r2SCAN + T-matrix and Boltzmann transport run on β-Si3N4 [P63/m], Sr on Si's site, charge -2, Sr relaxed off the site, like an interstitial beside a vacancy, no free-carrier scattering, 1e20 defects/cm³, averaged over directions (remark: this method missed its lab check on dopants that give free carriers; the defect's scattering is probably a little low; this method makes the pure crystal's conductivity far too high) finished: added thermal resistivity at 300 K = 11 m K/kW